crystal; symmetry; method; mean atomic volume [Å3/atom]
Pt4Ag; I4/m; r2SCAN+D3(BJ); 15.4